Calculated properties

compound; space group; case; method; remark; result
Cu₂Y₃Zn; P4/mmm, no. 123; -; DFT (PBEsol); -; V/N 20.6 Å^3/atom
Mg₅Se₄Te; R3m, no. 160; -; SevenNet-0 (machine-learned potential); -; V/N 28.3 Å^3/atom
Ta3Pt4; I4/mmm; -; MACE-MPA-0 (machine-learned potential); -; min. optical phonon freq. at Γ (imag. as negative) 62.06 cm⁻¹
Sb₂SnTe₄; R3̄m, no. 166; (0001) plane strained biaxially by +2.4%, remaining dimensions unchanged; r2SCAN+rVV10; -; min. optical phonon freq. at Γ (imag. as negative) 20.01 cm⁻¹
Mg₄O₅Zn; I4/mmm, no. 139; -; PET-OMat-S+D3(BJ) (machine-learned potential); -; "Voigt–Reuss–Hill shear modulus 113.1 GPa; E_Hill 276.4 GPa; c11 326.5 GPa; c12 65.89 GPa; c13 104.0 GPa; c33 291.9 GPa"
Ca₂GaIr₂Si; P4mm, no. 99; -; HSE06 hybrid DFT; -; electronic density of states near the Fermi level (within about 0.4 eV) 0.337 states/eV per atom
Ba₉SeTe₂; C2/m, no. 12; -; AM05; doubtful: it includes the strain energy of another functional's geometry; enthalpy of mixing ΔH_mix from the R3̄m end members Ba₃Se and Ba₃Te 3.285 meV/atom
Bi₆Ga₅In; P3m1, no. 156; at 2 GPa; r2SCAN meta-GGA; -; "length of lattice vector a 4.485 Å; c-axis length 21.85 Å; crystal density 7.491 g/cm^3; average nearest-neighbor distance ⟨dNN⟩ 2.723 Å; shortest Bi–neighbor distance in the first coordination shell 2.705 Å; first-shell Bi bond distance (max.) 2.869 Å"